Simulation summary

Crystal; Space group; System; Method; Formation energy [eV per atom]
monoclinic molybdenum manganese iron silicide (Mo4MnFe3Si4); Pm; -; DFT (r2SCAN); -0.3
monoclinic ordered RhAs0.8P0.2; P21/c; -; r2SCAN+rVV10; -0.6
orthorhombic cobalt tin oxide (CoSnO4); Pnma; -; r2SCAN+U+rVV10; -1.4
cubic Ag3Al intermetallic; Pm-3m; no spin; DFT (r2SCAN); 0.0
orthorhombic magnesium neptunium ruthenium oxide (MgNpRuO6); Cmm2; -; DFT (r2SCAN); -2.4
cubic copper vanadium sulfide (CuV2S4); F-43m; -; DFT (r2SCAN); -1.0
hexagonal LaCoNiIr3 intermetallic; P-6m2; -; DFT (r2SCAN); -0.4
Cu5C2S; P1; -; DFT (r2SCAN); 0.0
tetragonal calcium lutetium cobalt carbide (CaLuCo2C2); P-4m2; -; DFT (r2SCAN); -0.2
Pd5Se2; C2/c; -; DFT (r2SCAN); -0.2
cubic CaNb6Ga intermetallic; Pm-3; -; DFT (r2SCAN); 0.3
triclinic rhodium tungsten oxide (Rh2WO7); P-1; -; r2SCAN+rVV10; -1.5